First-principles data

face-centered cubic Nb was studied in PBEsol, where its near-Fermi-level density of states (DOS, window half-width ≈ 0.2 eV) equals 1.504 states/eV per atom and its ⟨v_F⟩ equals 4.990 10⁵ m/s.

NaVSe2 (R-3m, #166) was studied in PBEsol, where its near-Fermi-level density of states (DOS, window half-width ≈ 0.2 eV) equals 1.098 states/eV per atom, its ⟨v_F⟩ equals 0.907 10⁵ m/s, its spin polarization around the Fermi energy equals 100 % and its maximum atom-resolved spin moment equals 1.923 μ_B.

Cd2OTe (P3m1, #156) (P = 2 GPa) was studied in LDA, where its near-Fermi-level density of states (DOS, window half-width ≈ 0.2 eV) equals 0.260 states/eV per atom.

Within PBE, CoPd2Pt (P2/m, #10) is found to have a near-Fermi-level density of states (DOS, window half-width ≈ 0.2 eV) of 1.327 states/eV per atom, a ⟨v_F⟩ of 2.760 10⁵ m/s, a spin polarization around the Fermi energy of -57.95 % and a maximum atom-resolved spin moment of 2.021 μ_B.

Within PBEsol, InScO3 (R3m, #160) (remark: doubtful) is found to have a near-Fermi-level density of states (DOS, window half-width ≈ 0.2 eV) of 0.078 states/eV per atom.

Within LAK, YNiAl (P-62m, #189) is found to have a near-Fermi-level density of states (DOS, window half-width ≈ 0.2 eV) of 0.717 states/eV per atom.

Ag3Au3Sn2 (Pm, #6) was studied in LDA, where its near-Fermi-level density of states (DOS, window half-width ≈ 0.2 eV) equals 0.273 states/eV per atom.

Zr4CoAu (I422) was studied in PBE, where its near-Fermi-level density of states (DOS, window half-width ≈ 0.2 eV) equals 1.288 states/eV per atom.

B2 RuAl (Pm-3m, #221) (biaxial ε_∥ = +1.2%, (001) plane) was studied in revTPSS, where its near-Fermi-level density of states (DOS, window half-width ≈ 0.2 eV) equals 0.793 states/eV per atom, its ⟨v_F⟩ equals 5.531 10⁵ m/s, its strain-induced change in total energy equals 4.153 meV per atom and its average in-plane stress (tensile positive) equals 4.122 GPa.

IrRu2NiAl4 (Pmm2, #25) was studied in LDA, where its near-Fermi-level density of states (DOS, window half-width ≈ 0.2 eV) equals 0.214 states/eV per atom.

Within SCAN, LiLaSnP2 (Pmmm, #47) (at the lattice parameters of LiLaPbP2) is found to have a near-Fermi-level density of states (DOS, window half-width ≈ 0.2 eV) of 0.287 states/eV per atom.

VBGe2 (R3m) was studied in PBE, where its near-Fermi-level density of states (DOS, window half-width ≈ 0.2 eV) equals 0.798 states/eV per atom, its ⟨v_F⟩ equals 2.852 10⁵ m/s, its spin polarization around the Fermi energy equals 21.89 % and its maximum atom-resolved spin moment equals 2.348 μ_B.